Calculated properties

Within r²SCAN+rVV10, bis(cyclopentadienyl)ruthenium adsorbed on hydroxylated monoclinic HfO2(-111), with 2.3 terminal OH and 2.3 bridging OH per nm² (1.31 nm² cell) (remark: the reference surface relaxed to a lower form) is found to have a shortest distance from the molecule's C to the surface's Hf of 2.87 Å and a net Bader charge of the adsorbed molecule of 0.03 e.